First-principles data

| crystal | system | theory | remark | result |
|---|---|---|---|---|
| bare (110)-oriented Mo | band of the Al-C stretch of CH3 bonded to Al (mixed with the rock of CH3 bonded to Al; one mode per cell) at the reacting site after the step AlMe2(OiPr) → AlMe(OiPr)* + Me*, cell area 1.1 nm² | DFT (PBEsol) | not checked against measurements; the product may have lower forms | surface-normal component of the infrared intensity per cell 5.8 km/mol |
| AlP (F-43m) with C on 3.12% of the P sites (7.6×10²⁰ cm⁻³) | periodic array of neutral dopants, at the undoped r2SCAN lattice, no spin-orbit coupling | r2SCAN meta-GGA | not checked against measurements | hole Fermi energy (Ev − EF) with the acceptors replaced by host atoms and their holes compensated by jellium 0.129 eV |